Computed values

Task: estimate the r²SCAN result for one carbon atom captured by a single vacancy in Au [Fm$\bar{3}$m, no. 225] (equilibrated vacancies, P_CH$_{4}$ = P_H$_{2}$ = 1 bar, provided no compound phase forms) (remark: not checked against measurements).
Answer: log₁₀ solubility of C (C/host atomic ratio) at 100 °C -67.7, log₁₀ solubility of C (C/host atomic ratio) at 400 °C -34.8 and log₁₀ solubility of C (C/host atomic ratio) at 800 °C -19.2

Task: estimate the BEEF-vdW + harmonic transition-state theory on rescaled rev-vdW-DF2 geometries and vibrations result for migration of the S atom deeper into Ru at its (10$\bar{1}$1) surface (1.5 S/nm², surface → subsurface (2.15–4.3 Å), most stable sites) (remark: not checked against measurements; the saddle leads to a state with a displaced host atom).
Answer: log₁₀(k/s⁻¹) at 200 °C -48.2, log₁₀(k/s⁻¹) at 300 °C -37.6 and log₁₀(k/s⁻¹) at 400 °C -30.1

Q: What does PBEsol + defect scattering theory give for the carbon–vacancy complex (C$_{\mathrm{i}}$–V$_{\mathrm{Lu}}$) in intermetallic Al$_{3}$Lu [Pm$\bar{3}$m, no. 221] (remark: not checked against measurements)?
A: The residual resistivity per atomic percent in the dilute limit is 21.0 μΩ cm per at.%.

Q: What does PBE0-D3(BJ)/SMD//B3LYP-D4 give for the aqueous cleavage of the Si-O bond of Si(OH)2F-OH by F⁻ with NH4⁺ (3 further explicit waters, etchant at 1 mol/L, its parts already together, associative path) (remark: this method missed its lab check)?
A: The activation free energy at 25 °C (largest rise from the reactants or any earlier minimum) is 53.7 kJ mol⁻¹ and the log10 of the Eyring rate constant per bond (s⁻¹) at 25 °C and 1 M preassociated etchant is 3.4.

Q: What does r2SCAN ΔSCF on r2SCAN+rVV10 geometries give for a C atom (in C6H16HfN2O; bonded to 3 H and N; one of 2 alike) of the adsorbed product of the step O-Hf(NEtMe)3* + O → O-HfO(NEtMe)2* + NEtMe (earlier: Hf(NEtMe)4 binds at O-H and loses NEtMe as HNEtMe) on α-cristobalite SiO$_{2}$(101) surface with 4.9 single silanol groups per nm² (coverage 0.61 × 10¹⁴ cm⁻²) (remark: its lab check passed, but had no case like this; the product may have lower forms)?
A: The C 1s core-level binding energy (CLBE, from the surface's pre-adsorption vacuum level, aligned to one measured peak) is 291.29 eV.

Q: What does HISS give for aluminum substituting for yttrium in cubic Y$_{2}$O$_{3}$ [Ia$\bar{3}$, no. 206] (6-coordinate Y site, mean Y–O bond length 2.28 Å, spin-only moments 1 μB (charge +1) and 0 μB (charge 0)) (remark: such values missed their lab check)?
A: The E$_{em}$ for electron capture at q = +1 (vertical, if radiative) is 3.59 eV and the vertical absorption energy for exciting an electron from the defect at charge 0 to the conduction band is 6.34 eV.

Q: What does r2SCAN+rVV10 give for the reaction Si-N + HBr → Si-Br + H-N of one molecule with one Si-N bond in amorphous-phase Hf$_{2}$Si$_{2}$O$_{5}$N$_{2}$ (at one Si–N bond (1.69 Å) chosen for its low-lying transition state, where the attacked Si has 3 O and 1 N neighbors and the leaving N has 1 Si and 3 Hf, at 95°, 97° and 138° to the bond) (remark: this method missed its lab check on reaction energies; a learned potential made the glass; the search is unsure in glasses with a metal; the molecule splits at another bond first; the attacked bond doesn't fully break)?
A: The reaction free energy ΔG (T = 25 °C, p = 1 bar for each gas) is 0.63 eV, the reaction free energy ΔG (T = 400 °C, p = 1 bar for each gas) is 1.21 eV and the reaction free energy ΔG (T = 900 °C, p = 1 bar for each gas) is 1.95 eV.

Task: estimate the LAK on r2SCAN geometries result for a Ga atom (bonded to 4 O; 3.26 Å from the defect) at an O vacancy (charge +2; the missing O was bonded to 2 Ga and 1 Zn; nearest metals Zn at 1.6 Å, Ga at 2.2 Å, Ga at 2.6 Å, Zn at 3.2 Å and Ga at 3.3 Å) in gallium zinc oxide (amorphous, 1 Ga per 1 Zn) (remark: such values missed their lab check; a learned potential made the glass; includes a lasting rearrangement of the glass).
Answer: ⁷¹Ga quadrupole coupling constant (C_Q) 22.7 MHz

Q: What does GGA-PBEsol give for polar o-HfO$_{2}$ with 12.5% of the cations replaced by Al and 3.12% of the O sites left vacant as compensation ((001)-oriented film at -2% biaxial strain, single Hf$_{28}$Al$_{4}$O$_{62}$ special quasirandom structure, lowest unconstrained polarization-switching path found for 32 formula units) (remark: not checked against measurements; a more distorted form of the stress-free polar phase is lower)?
A: The ΔE$_{sw}$ (switching barrier) is 5.2 meV per formula unit.

Task: estimate the r²SCAN result for an O atom (bonded to 2 Ga and 1 Zn at 1.87 to 1.98 Å) in amorphous Ga-Zn oxide (Ga:Zn = 1:2) (defect-free, quenched sample 4) (remark: such values missed their lab check; a learned potential made the glass).
Answer: nuclear quadrupole coupling constant C_Q of ¹⁷O 3.78 MHz and quadrupolar asymmetry 0.60

Q: What does r2SCAN+rVV10 on rescaled r2SCAN geometries give for interstitial Br in TaN [P-6m2] (most stable site, Br takes a site of N and pushes that atom out, Br next to 6 N and 6 Ta, host N displaced off the lattice sites, Br taken from Br2 gas) (remark: not checked against measurements; the small cell strains the interstitial, raising its energy)?
A: The heat of solution without zero-point correction is 11.69 eV and the ZPE-corrected solution energy (ZPE from r2SCAN) is 11.74 eV.

Q: What does detailed balance with unit sticking on r2SCAN+rVV10//rev-vdW-DF2 give for SiCl2F2 adsorbed on Si-terminated HfSi(210) (axes b < c < a) (remark: the same calculation in rev-vdW-DF2 missed its lab check on binding energies)?
A: The log10 of the rate constant for desorption in s⁻¹ at 200 °C is 10.4, the log10 of the rate constant for desorption in s⁻¹ at 300 °C is 11.3 and the log10 of the rate constant for desorption in s⁻¹ at 400 °C is 12.0.

Q: What does DD-PBE0 on HSE06 geometries give for the manganese–fluorine complex (Mn$_{\mathrm{Ga}}$–F$_{\mathrm{i}}$) in gallium nitride (GaN) (charge -1, spin 2, about Cs symmetry, nucleus: Mn with 1 F at 1.82 Å and 4 N at 1.95 to 2.08 Å, part of the defect and with the most spin)?
A: The spin density integrated over the atom's Voronoi cell is 3.731 electrons.

Task: estimate the r2SCAN on HSE06 geometries result for the magnesium–vacancy complex (Mg$_{\mathrm{Ga}}$–V$_{\mathrm{P}}$) in gallium phosphide (GaP) (charge -3, spin 1/2, about Cs symmetry, nucleus: P with 4 Ga at 2.35 to 2.51 Å, 2.51 Å from the atom with the most spin, mean of 2 alike) (remark: the isotropic part lacks core polarization).
Answer: A$_{iso}$(³¹P) 263 MHz and axial hyperfine parameter b of phosphorus-31 (with A∥ = a + 2b) 22.5 MHz

Task: estimate the RPBE//rev-vdW-DF2 result for the reaction Al(CH3CH(CH2)CH3)3* → Al(CH3CH(CH2)CH3)2* + CH3CH(CH2)CH3* on Al-terminated RuAl(100) precovered with 1.9 acac per nm² (1.61 nm² cell, acac: acetylacetonate) (remark: the barrier may be too high, as the path starts above the reactants' lowest state; any barrier to entering the layer is left out; only an estimate, as no saddle converged).
Answer: transition-state energy relative to the gas-phase reactant 2.60 eV

Task: estimate the TASK on r2SCAN geometries result for InAlP$_{2}$ (P-4m2) with Te replacing 1.56% of the P atoms, i.e. 3.4×10²⁰ Te atoms per cm³ (long-range-ordered alloy, regularly spaced neutral dopants, constrained to the pristine r2SCAN cell, no SO coupling) (remark: the same calculation in HSE06 missed its lab check).
Answer: optical effective mass for the same electron doping modeled by a rigid Fermi-level shift in the undoped host 0.504 m_0 and unscreened plasma energy E$_{p}$ for an equal density of conduction electrons in the frozen band structure of the undoped crystal 0.965 eV

Task: estimate the r2SCAN+rVV10 result for a bilayer of HfSSe (S-Hf-Se from the bottom) on HfSSe (Se-Hf-S from the bottom) with its upper layer shifted 1/6 of the cell's long diagonal from AcB BaC stacking (sites lettered from the bottom, anions in capitals, AcB CbA is at 1/3) (remark: not checked against measurements).
Answer: relative stacking energy, referenced to AcB CbA 30.75 meV per unit cell and interlayer distance between facing atomic planes 3.394 angstrom

Q: What does r2SCAN-D4//ωB97X-D3(BJ) give for the product complex of the gas-phase ligand exchange Pt(CH3)3Cp + Al(CH3)3 → Pt(CH3)4 + Al(CH3)2Cp (2S+1 = 1) (remark: not checked against measurements)?
A: The enthalpy relative to the separated reactants at 298 K is -37.5 kJ mol⁻¹.

Task: estimate the r²SCAN result for migration of the S$_{\mathrm{Si}}$–V$_{\mathrm{Si}}$ pair in 4H-SiC [P6$_{3}$mc, no. 186] (path: the lowest for long-range travel within one plane, charge +1) (remark: a rival form or path lies close; the supercell may bias an open shell's anisotropy; not checked against measurements).
Answer: strain derivative of the migration barrier for biaxial strain in the (001) plane (tensile positive) -237 meV/%, min. dE_m/dε over orientations (uniaxial stress ∥ [100], tensile ε > 0) -193 meV/% and maximum strain derivative of the migration barrier over orientations, uniaxial stress along [100] (tensile strain positive) 80 meV/%

Q: What does rev-vdW-DF2 give for CH3C(CH2)NCCHN adsorbed on Co/Si-terminated CoSi2(110)?
A: The Bader charge on the adsorbate (net) is -2.34 e, the ΔWF on adsorption, 1.21 nm² per adsorbate is -0.49 eV and the highest harmonic vibrational frequency of the adsorbate is 3054 cm^-1.

Task: estimate the r2SCAN on HSE06 geometries result for F on O's site next to F on O's site in monoclinic ZrO2 [P21/c] (charge +1, spin 1/2, on the O site with 3 Zr at a mean 2.09 Å and the O site with 3 Zr at a mean 2.09 Å, about C1 symmetry, nucleus: Zr with 7 O at 2.07 to 2.27 Å, 3.28 Å from the atom with the most spin) (remark: hardly checked against measurements for such a metal; much of the isotropic part may be the PAW potential's error; the isotropic part is numerically unsure by about 3 MHz; the orbital term is left out, and may be large; the isotropic part lacks core polarization; in a test radical the isotropic part was over 25% off the all-electron value).
Answer: isotropic component of the ⁹¹Zr hyperfine tensor 21.0 MHz

Task: estimate the RPBE result for O-vacancy defect near the interface of an amorphous HfO$_{2}$ film on amorphous SiO$_{2}$ (model #2) (5.3 Å into the amorphous SiO2 from interface 1, total charge 0, reaction: Si-Si + HF → Si-F + H-Si) (remark: one path at one site in one model; not checked against measurements).
Answer: forward energy barrier 1.20 eV, E$_{TS}$ − E$_{FS}$ 2.88 eV and reaction energy -1.68 eV

Task: estimate the r2SCAN+rVV10 result for WF$_{6}$ on AlN(10$\bar{1}$0) where each outermost Al holds one NH$_{2}$ and each outermost N holds one H (molecularly adsorbed at 1.08 per nm²) (remark: at best metastable, as a reacted form is lower in r2SCAN+rVV10; a bond of the surface opens).
Answer: deformation energy of the surface 3.19 eV, E(adsorbate in adsorbed geometry) − E(relaxed free adsorbate) 3.39 eV, adsorbate-surface interaction energy E$_{int}$ at the adsorbed geometry -7.94 eV and nonlocal correlation contribution to the adsorption energy (dispersion) -0.40 eV

Q: What does r²SCAN give for chlorine trapped by the titanium vacancy in titanium silicide (TiSi$_{2}$) [Cmcm, no. 63] (Cl uptake from HCl with H$_{2}$ evolution, at a site bordered by 8 Si, counting the cost of creating the vacancy by moving one Ti to its elemental phase) (remark: not checked against measurements)?
A: The heat of solution without zero-point correction is 6.97 eV and the solution energy E$_{sol}$ including zero-point energy is 6.95 eV.

Q: What does HSE06 on r2SCAN geometries give for an In atom (bonded to 6 O; 3.15 Å from the defect) at interstitial H (charge +1; as a hydroxyl; nearest metals In at 2.5 Å, In at 2.6 Å, In at 2.7 Å, In at 2.8 Å and In at 2.9 Å) in amorphous In2O3 (remark: such values missed their lab check, which had only other elements; a learned potential made the glass)?
A: The C_Q (e²qQ/h) of ¹¹⁵In is 277 MHz.

Task: estimate the optB88-vdW//rev-vdW-DF2 result for IrCl(CO)3 adsorbed on Al/Ir-terminated IrAl(110) precovered with 7.8 H per nm² (1.02 nm² cell) (remark: the same calculation in rev-vdW-DF2 missed its lab check on clean surfaces; a bond is so stretched that an adsorbate may be little more than its pieces; an adsorbed state may be short-lived).
Answer: E$_{ad}$ (negative = bound) -2.87 eV

Q: What does r2SCAN on HSE06 geometries give for an interstitial chlorine atom in Si (charge 0, spin 1/2, about C2 symmetry, nucleus: Si with 4 Si at 2.34 to 2.36 Å, 5.43 Å from the atom with the most spin, mean of 2 alike) (remark: the cell is far too small for this state; sensitive to the k-mesh; the isotropic part lacks core polarization)?
A: The isotropic HFCC of ²⁹Si is -19.8 MHz and the A$_{dip}$(²⁹Si) (A∥ = A$_{iso}$ + 2A_dip) is -0.90 MHz.

Q: What does ωB97M-V//ωB97X-D3(BJ) give for Cu(dmap)2 + CH$_{3}$ → Cu(CH$_{3}$N(CH$_{3}$)CHCH(CH$_{3}$)O)(dmap) + CH$_{4}$ in the gas phase (dmap: 1-dimethylamino-2-propoxide) (remark: this method missed its lab check on activation energies)?
A: The activation enthalpy ΔH‡ at 298 K for the singlet pathway from isolated reactants is 150.9 kJ mol⁻¹.

Task: estimate the LAK on r2SCAN geometries result for a Ga atom (bonded to 5 O; 2.71 Å from the defect) at interstitial H (charge +1; as a hydroxyl; nearest metals Zn at 2.4 Å, Zn at 2.5 Å, In at 2.5 Å, Ga at 2.7 Å and In at 2.7 Å) in amorphous In-Ga-Zn oxide (In:Ga:Zn = 2:1:3) (remark: such values missed their lab check; a learned potential made the glass; includes a lasting rearrangement of the glass; the sign means little, as η is near 1).
Answer: ⁷¹Ga quadrupole coupling constant (C_Q) 14.7 MHz

Q: What does rev-vdW-DF2 give for the band of the antisymmetric N-H stretch of hydrogen-bonded NH2 bonded to Si (one mode per cell) at the reacting site after the step N-H* + SiMe3(NMe2) → N-SiMe3* + HNMe2 on amorphous Si3N4 with 4.3 NH2 and 4.3 NH per nm² (1.2 nm² cell) (remark: such values missed their lab check in r2SCAN+rVV10; one small patch, and a learned potential made the glass; the product may have lower forms)?
A: The harm. freq. is 3484 cm^-1.

Task: estimate the r²SCAN result for a single silicon vacancy near the boundary between SiO$_{2}$ and (001) Si$_{0.75}$Ge$_{0.25}$ epitaxially strained to Si (3.5 Å from interface 1 on the Si$_{0.75}$Ge$_{0.25}$ side, at a site with 1 Ge and 3 Si nearest neighbours) (remark: one site in one model; one charge is only metastable; a nearby site is lower; a lower state of another sort isn't counted; includes a wider rearrangement of the stack; the same calculation in HSE06 missed its lab check).
Answer: E(+1/0) − E$_{V}$, with E$_{V}$ of Si$_{0.75}$Ge$_{0.25}$ -0.46 eV

Q: What does r2SCAN ΔSCF on r2SCAN+rVV10 geometries give for an O atom (in C3H8AlO2; bonded to C and Al; accepting 2 H bonds from O) of the adsorbed product of the step O-AlMe(OiPr)* + H2O → O-Al(OH)(OiPr)* + CH4 (earlier: AlMe2(OiPr) monomer binds at O-H and loses Me as CH4) on hydroxylated (0001) surface of hexagonal La$_{2}$O$_{3}$ with 10.0 OH groups per nm² (coverage 0.83 × 10¹⁴ cm⁻²) (remark: its lab check passed, but had no case like this; one of several forms of this termination; the surface is metastable, as it has a lower form; the substrate's O line converged slowly; the product may have lower forms; a little less sure, as it converged slowly)?
A: The O 1s BE shift from the substrate signal is 3.08 eV and the ΔBE_final(O 1s) vs. substrate peak is 1.53 eV.